With HSE06, we obtain for the (001) face of Al3Mo5 (space group I4/mcm) (film thickness 6.6 Å) an electron work function of 4.76 eV.
With r²SCAN, we obtain for the (11-20) face of Ni4PdPt2 (space group R3m) (film thickness 4.0 Å) an electron work function of 4.58 eV.